DFT results

NbC/BP(110) interface | r²SCAN | interface energy E<sub>int</sub> 1.07 J m-2
PdGe/Cd<sub>2</sub>SeTe(001) interface | r²SCAN | interface energy E<sub>int</sub> 0.596 J m-2